Calculated properties

According to DFT-PBEsol, Nb2MoAl (space group Ama2) has a mean atomic volume of 16 Å^3/atom.